First-principles data

PET-OMat-S (machine-learned potential) gives AuRuTi2 (P4/mmm, No. 123) a G_VRH of 52.75 GPa, an aggregate Young's modulus Y (VRH) of 143.0 GPa, a C11 of 253.3 GPa, a C12 of 113.0 GPa, a C13 of 139.5 GPa and a C33 of 196.7 GPa. PET-OMat-S (machine-learned potential) gives PbSn2Nb3Zr3 (P-62m, No. 189) a G_VRH of 39.65 GPa, an aggregate Young's modulus Y (VRH) of 107.8 GPa, a C11 of 177.9 GPa, a C12 of 113.3 GPa, a C13 of 106.9 GPa and a C33 of 145.5 GPa.